1. Cs3Tl2GaO6 (C2/m, monoclinic), (010) in-plane biaxial strain of +1.5%, no out-of-plane cell relaxation: DFT-PBEsol (remark: doubtful) hole effective mass (harmonic mean over directions) 2.012 mₑ